Formula & Space group & Method & Result \\
\hline
RhGaSn & F-43m & DFT-r2SCAN & Fermi-level DOS projected onto Rh 4d orbitals (per eV per Rh atom) 0.51; Fermi-level DOS projected onto Ga 4s orbitals (per eV per Ga atom) 0.12; Fermi-level DOS projected onto Ga 4p orbitals (per eV per Ga atom) 0.33; Fermi-level DOS projected onto Sn 5s orbitals (per eV per Sn atom) 0.094; Fermi-level DOS projected onto Sn 5p orbitals (per eV per Sn atom) 0.37 \\
Al2Ag2Ca & No. 139 & DFT-r2SCAN & Fermi-level DOS projected onto Ca 3d orbitals (per eV per Ca atom) 0.49; Fermi-level DOS projected onto Ag 4d orbitals (per eV per Ag atom) 0.076; Fermi-level DOS projected onto Al 3p orbitals (per eV per Al atom) 0.59 \\